DFT results

wurtzite gallium nitride [P6_3mc], pair made of substitutional Li on the Ga site and substitutional P on the N site (Li(Ga)–P(N)); HSE06 (remark: Li_Ga–P_N can rearrange into a lower defect); binding energy (positive if they attract) (Li_Ga(-1) + P_N(0) → Li_Ga–P_N(-1)) 1.04 eV; binding energy (positive if they attract) (Li_Ga(-2) + P_N(0) → Li_Ga–P_N(-2)) 0.27 eV
Y2PdGa(100) [P2_1/m], top layer Pd, then Y; r2SCAN; tensile surface stress averaged over directions -0.4 N/m
MgCdZn2S4(110) [I-42m], top layer MgCdS2, then Zn2S2, from the bulk band edges; r2SCAN; electron affinity 3.58 eV
V2O5 [C2/m], interstitial V; HSE06 (remark: further charges may be stable); transition level above valence band (+5/+3) 1.42 eV; transition level below conduction band (+5/+3) 1.71 eV; transition level above valence band (+3/+2) 1.99 eV; transition level below conduction band (+3/+2) 1.15 eV; transition level above valence band (+2/+1) 2.68 eV; transition level below conduction band (+2/+1) 0.46 eV
Mg2TeSe [Cm]; r²SCAN+rVV10 with HSE06 band edges; p type limit above valence band 0.15 eV; n type limit below conduction band -0.43 eV
Ba3Bi2(PO4)4 [C2/c], substitutional La on the Ba site (La(Ba)), site 4e at 0 0.05 0.25; HSE06; transition level above valence band (+1/-1) 4.10 eV; transition level below conduction band (+1/-1) 1.43 eV
Sr3CaMn2O8(001) [P4mm], top layer O, then Sr, MnO2 and Ca and, on the other side, top layer O, then Sr, MnO2 and Sr; r²SCAN+U; mean surface energy 0.66 J/m²; mean tensile surface stress averaged over directions 1.5 N/m
FeRuO4(11-1) [P2_1/c], top layer O, then FeRuO2, from the bulk band edges; HSE06; electron affinity 6.03 eV
IrSbS [Pbca], substitutional Br on the S site (Br(S)), in the growth that favours it most; r²SCAN with HSE06 band edges (remark: further charges may be stable); formation energy with Fermi level at valence band top (charge +1) 0.54 eV; formation energy with Fermi level at valence band top (charge 0) 2.51 eV
CuMnTe4 [P2/m], (10-1) surface, ending in half a plane of Cu over Te; r²SCAN+rVV10; tensile surface stress averaged over directions 0.5 N/m
calcium tungstate(100) [I4_1/amd], top layer O, then CaWO2, from the bulk band edges; HSE06; ionization potential 8.95 eV
K4HgAs2 [R-3m], neutral K vacancy (V(K)), site 6c at 0 0 0.39, K-rich; r²SCAN+rVV10; formation energy 1.97 eV
MgPSeS2 [C2/m], Cl on S's site; r²SCAN+rVV10 with HSE06 band edges; zero phonon line (hole capture at charge -1) 1.81 eV; relaxation energy (hole capture at charge -1) 0.57 eV; mean phonon energy (hole capture at charge -1) 30 meV; lower bound on the Huang Rhys factor (hole capture at charge -1) 19.0; classical barrier to nonradiative capture (hole capture at charge -1) 0.68 eV; emission peak if radiative (hole capture at charge -1) 1.25 eV
zinc-blende GaAs [F-43m], interstitial F, in the growth that favours it most; r²SCAN with HSE06 band edges (remark: further charges may be stable); formation energy with Fermi level in mid gap 1.33 eV
BPAs (As content 50.8%) [F-43m], random-alloy phase; HSE06; computed band gap 1.87 eV
PtTe(0001) [R-3m], top layer Te, then Pt; r²SCAN+rVV10; work function 4.77 eV